First-principles data

According to PBEsol, a neutral Cl self-interstitial (Cl_i) in LiCl (Immm, no. 71) ((110) biaxial strain ε = +1.6%, 32-atom cell, Cl-rich limit) has an E_form of 2.33 eV.
According to PBEsol, a neutral O interstitial in CuMnSb (I-4m2) (24-atom cell, from the pure elements) has an E_form of -0.27 eV.
At the SevenNet-l3i5 (machine-learned potential) level, a neutral S vacancy (V_S) (site 2 of 5) in ordered Hf0.6Zr0.4S2 (P-3m1, no. 164) (45-atom supercell, elemental reference states) (remark: doubtful: it includes the strain energy of another functional's geometry) shows an E_form of 2.44 eV.
According to PET-OMat-S (machine-learned potential), a neutral Al vacancy (V_Al) (next to 8 Rh) in IrRh4Al5 (P4/m, no. 83) (30-atom supercell, elemental reference states) has an E_form of 2.25 eV.
According to TPSS, a neutral Ba vacancy (V_Ba) (4-fold site) in Ba2Ta2O7 (Imma, no. 74) (44-atom supercell, elemental reference states) (remark: doubtful: it includes the strain energy of another functional's geometry) has an E_form of 8.39 eV.
At the PBE level, a neutral Si vacancy (V_Si) in 3C-SiC (F-43m, no. 216) (54-atom supercell, Si-rich conditions) shows an E_form of 7.28 eV.
According to PBE, a neutral Ta vacancy (V_Ta) in TaSiAs (P4/nmm, no. 129) (24-atom supercell, elemental reference states) has an E_form of 3.12 eV.
According to MACE-MPA-0 (machine-learned potential), neutral Co on the As site (Co_As) in MnP-type CoAs (32-atom supercell, As-rich conditions) has an E_form of 2.48 eV.
At the PBEsol level, a neutral As interstitial in marcasite-type RuAs2 (Pnnm) (24-atom cell, Ru-rich) shows an E_form of 5.44 eV.
According to PBE, a neutral P-on-Ru antisite in ScRuP (P-62m) (27-atom cell, from the pure elements) (remark: doubtful: it includes the strain energy of another functional's geometry) has an E_form of 1.49 eV.
According to SevenNet-0+D3(BJ) (machine-learned potential), a neutral La vacancy (site 2 of 5) in La5YO9 (P3m1) (45-atom cell, from the pure elements) has an E_form of 11.58 eV.
According to PBE, a neutral Mg vacancy (V_Mg) (next to 2 Ge and 10 Mg) in Mg5Ge (R32, no. 155) (24-atom supercell, Mg-rich conditions) (remark: doubtful) has an E_form of 0.53 eV.
At the PET-OMat-S (machine-learned potential) level, a neutral In vacancy in Al3InSb2As2 (Pmm2) (32-atom cell, from the pure elements) shows an E_form of 2.19 eV.
According to PBE+D3(BJ), a neutral Cd self-interstitial (Cd_i) in CaCdF4 (R-3m, no. 166) (24-atom supercell, elemental reference states) (remark: doubtful: it includes the strain energy of another functional's geometry) has an E_form of 3.72 eV.
At the SCAN level, a neutral Mg-on-Zn antisite (site 2 of 2) in Mg3CdZn2Se6 (P3m1) (36-atom cell, from the pure elements) (remark: doubtful: it includes the strain energy of another functional's geometry) shows an E_form of -1.46 eV.
At the r²SCAN level, a neutral Al vacancy (V_Al) in YSc2AlN4 (P2/m, no. 10) (32-atom supercell, elemental reference states) shows an E_form of 6.93 eV.
According to PBEsol, a neutral O vacancy (site 2 of 4) in Li3Ti8O16 (P-4m2) (27-atom cell, from the pure elements) has an E_form of 5.80 eV.
According to PET-OMat-S (machine-learned potential), a neutral Si vacancy (V_Si) (site 5 of 7) in Sn4GeSi7 (Pm, no. 6) (24-atom supercell, elemental reference states) has an E_form of 1.78 eV.
At the PBEsol level, a neutral Al vacancy (V_Al) in Sc2GaAlO6 (R3, no. 146) (40-atom supercell, elemental reference states) (remark: doubtful: it includes the strain energy of another functional's geometry) shows an E_form of 12.21 eV.
At the SevenNet-0 (machine-learned potential) level, a neutral Cu vacancy (V_Cu) in CuO (P42/mmc, no. 131) (32-atom supercell, O-rich conditions) shows an E_form of 0.14 eV.
According to SevenNet-0 (machine-learned potential), neutral interstitial Li (Li_i) in InSb (32-atom supercell, Sb-rich conditions) has an E_form of -0.60 eV.
At the LDA level, a neutral H interstitial in Zr2Fe (I4/mcm) (24-atom cell, Zr-rich) (remark: doubtful: it includes the strain energy of another functional's geometry) shows an E_form of -0.73 eV.
At the PBEsol level, a neutral Ta-on-Al antisite (next to 8 Al, 3 Nb and 1 Ta) in TaNbAl6 (C2/m) (24-atom cell, from the pure elements) shows an E_form of 1.84 eV.
At the r²SCAN level, a neutral Mg interstitial in MgCoO2 (Pc) (32-atom cell, from the pure elements) (remark: doubtful: it includes the strain energy of another functional's geometry) shows an E_form of 0.73 eV.